Calculated properties

An O atom (bonded to 2 In and 1 Zn; to 3 In and 1 Zn without the defect; 3.51 Å from the defect) at an O vacancy (charge 0; the missing O was bonded to 2 In and 1 Zn; nearest metals In at 1.8 Å, Zn at 2.2 Å, In at 2.5 Å, Ga at 3.3 Å and In at 3.6 Å) in low-density a-InGaZnO4 (ρ = 4.75 g/cm³) was studied in HSE06 on r2SCAN geometries (remark: such values missed their lab check; a learned potential made the glass; includes a lasting rearrangement of the glass), where its nuclear quadrupole coupling constant C_Q of ¹⁷O equals 4.00 MHz.